Calculated properties

Task: estimate the r²SCAN+rVV10 result for Fe_6 cluster on monolayer MoS$_2$ (most stable horizontal arrangement) (remark: its magnetic state differs between methods; the flat form isn't level).
Answer: closest Fe···Fe contact within the cluster 2.31 angstrom, shortest distance to a surface S atom 2.18 angstrom, cluster charge by Bader (QTAIM) partitioning 2.12 e, cluster net spin magnetic moment from Hirshfeld analysis 18.6 Bohr magnetons and E$_{adh}$ (vs. isolated cluster at its as-adsorbed geometry, positive if bound) 5.72 eV